* monoclinic CuSr2P2O8 (C2/m), silicon substituting for phosphorus (Si_P), 1 in 4: PBEsol (remark: not the ground state) net spin moment of the cell 1 μB, largest spin moment on one atom 0.293 μB
* rock-salt BaO (Fm-3m), Zr substituting for Ba, 1 in 16: DD-r2SCANH (remark: doubtful) net spin moment of the cell 0.250 μB, largest spin moment on one atom 0.005 μB
* Ag2ZnCl4 (I-4), Se substituting for Cl, 3.12% Se: PBEsol net spin moment of the cell 1 μB, largest spin moment on one atom 0.294 μB
* trigonal In3Se2S (P3m1), neutral vacant indium site (Va_In) (site 1 of 6), 36-atom cell: rVV10 (remark: doubtful: the moment doesn't fit the electron count, so bands are partly filled on this k-mesh) net spin moment of the cell 0.556 μB, largest spin moment on one atom 0.065 μB